tetragonal perovskite barium titanium oxide, uniaxial [001] strain of +0.5% by PBE (remark: doubtful) → directionally averaged hole effective mass (harmonic mean) 1.285 m_e
Na₂InCrO₄ (space group C2/m, monoclinic) by PBE → directionally averaged hole effective mass (harmonic mean) 3.384 m_e, maximum atom-resolved spin moment 2.845 Bohr magnetons
Sb₂CO₅ (space group Imm2, orthorhombic) by LDA → directionally averaged hole effective mass (harmonic mean) 1.303 m_e
In₂GaAlO₆ (space group Cm, monoclinic) by mBJ (remark: doubtful) → directionally averaged hole effective mass (harmonic mean) 2.442 m_e
Na6O2BrI (space group P4/mmm) by PBE → directionally averaged hole effective mass (harmonic mean) 1.357 m_e, Voigt–Reuss–Hill shear modulus 20.83 GPa, VRH Young's modulus 50.86 GPa, elastic modulus C11 57.81 GPa, elastic modulus C12 17.03 GPa
CdZnSn₂O₆ (space group R3, rhombohedral) by PBE+D3(BJ) → directionally averaged hole effective mass (harmonic mean) 2.671 m_e
InB₅N₆ (space group Amm2, orthorhombic) by r²SCAN+rVV10 (remark: doubtful) → directionally averaged hole effective mass (harmonic mean) 0.843 m_e
Al₆PN₅ (space group P31m, trigonal) by PBE (remark: doubtful) → directionally averaged hole effective mass (harmonic mean) 0.805 m_e
Sc3Ga2AlN6 (space group Cm) by PBEsol → directionally averaged hole effective mass (harmonic mean) 0.771 m_e
LiC (space group Immm, orthorhombic), -0.75% (100) biaxial strain by PBE → directionally averaged hole effective mass (harmonic mean) 1.828 m_e, elastic strain energy 0.677 meV atom⁻¹, average of the two in-plane principal stresses (tension taken as positive) -1.040 GPa
SnSiO₄ (space group P2₁, monoclinic), uniaxial ε_[100] = +3.6%, ε_⊥ = 0 by r2SCAN → directionally averaged hole effective mass (harmonic mean) 4.565 m_e, elastic strain energy 1.241 meV atom⁻¹, uniaxial tensile stress (negative in compression) 1.212 GPa
jadeite (NaAlSi₂O₆) (space group C2/c, monoclinic) by r2SCAN → directionally averaged hole effective mass (harmonic mean) 2.613 m_e